Ge5Sn12 (space group #227) | DFT (r2SCAN) | magnetic moment per atom: 0.00 Bohr magnetons per atom
GeMg4O8Si (space group #216) | the RPA on the bulk modulus (on r2SCAN's orbitals) | B0 (RPA): 185 GPa
Bi2NbO5 (space group P-1) | r2SCAN+rVV10 | mass per unit volume: 8.06 g/cc | decomposition energy (negative if stable): 33 meV atom⁻¹ | cohesive energy (E_coh): 5.28 eV/atom | total DOS at the Fermi energy: 0.03 per eV per atom
Mn4RhSiB2 (space group I4/mcm) | DFT (r2SCAN) | V/N: 11.2 Å³ per atom
Na2SnIrO6 (space group P21/c) | DFT (r2SCAN) | V/N: 11.3 Å³ per atom
C2F14LiP (space group #146) | GW (G0W0@r2SCAN) | calculated bandgap: 13.87 eV
TiCu3P2 (space group P2/m) | r2SCAN+rVV10 | formation energy: -0.44 eV/atom
AlPS4 (space group #23), (0 1 1)-oriented surface | r2SCAN+rVV10 | ionization energy: 6.45 eV
O4PdRu2 (space group #10) | DFT (r2SCAN) | formation energy: -0.72 eV/atom
Ca3IrO5 (space group #51) | r2SCAN+rVV10 | mass per unit volume: 5.16 g/cc | decomposition energy (negative if stable): 51 meV atom⁻¹ | cohesive energy (E_coh): 5.66 eV/atom
BaCo2N3Nb (space group #129) | DFT (r2SCAN) | formation energy: -0.57 eV/atom
CuAg2P (space group Cmmm) | r2SCAN+rVV10 | V/N: 17.0 Å³ per atom
FeCoAl2 (space group Imma) | DFT (r2SCAN) | site magnetic moment (max.): 2.33 μ_B | saturation magnetization: 0.00 T | magnitude of the spin polarization at the Fermi level: 0.00 % | energy advantage of parallel spin alignment over the best alternative arrangement: -24.5 meV per magnetic atom
NiCuSi2 (space group P-42m) | DFT (r2SCAN) | formation energy: -0.26 eV/atom
Cu5FeSc6O13 (space group P-6m2) | r2SCAN+U | mass per unit volume: 4.52 g/cc | decomposition energy (negative if stable): 13 meV atom⁻¹
NiO4Te (space group #14), start: HSE06 | spin-polarised G0W0@HSE06 (with r2SCAN+U's spin-orbit coupling added) | QP band gap Eg (G0W0/HSE06, with SOC): 3.33 eV | exchange splitting of the conduction band minimum from G0W0 on top of HSE06 including spin-orbit coupling: 0.00 eV | onset of unoccupied d states measured from EC (G0W0+SOC, HSE06 starting point): 2.78 eV
H4O4PtTh3 (space group #123) | DFT (r2SCAN) | mass per unit volume: 10.92 g/cc | decomposition energy (negative if stable): 75 meV atom⁻¹ | cohesive energy (E_coh): 5.99 eV/atom | total DOS at the Fermi energy: 0.15 per eV per atom
AsCuFeI (space group #12) | r2SCAN+rVV10 (remark: the magnetic order is undecided) | magnetic moment per atom: 0.62 Bohr magnetons per atom
TiNbN2 (space group R-3m) | DFT (r2SCAN) | mass per unit volume: 6.94 g/cc | decomposition energy (negative if stable): 99 meV atom⁻¹ | cohesive energy (E_coh): 6.71 eV/atom | total DOS at the Fermi energy: 0.41 per eV per atom
CdFrNdPo3 (space group #63) | r2SCAN+rVV10 | formation energy: -1.07 eV/atom
Cu2HfO3 (space group P21/c) | DFT (r2SCAN) | calculated bandgap: 1.28 eV
Ag2GaIr (space group #11), non-spin-polarized | DFT (r2SCAN) | formation energy: -0.21 eV/atom
F6InSc (space group #148) | G0W0@r2SCAN | smallest direct energy gap from single-shot GW with r²SCAN orbitals and eigenvalues: 10.52 eV | energy difference between the lowest direct and fundamental quasiparticle gaps (G₀W₀, r²SCAN starting point): 0.00 eV
Ca4O3 (space group #123) | DFT (r2SCAN) | mass per unit volume: 2.88 g/cc | decomposition energy (negative if stable): 30 meV atom⁻¹ | cohesive energy (E_coh): 5.14 eV/atom | total DOS at the Fermi energy: 0.05 per eV per atom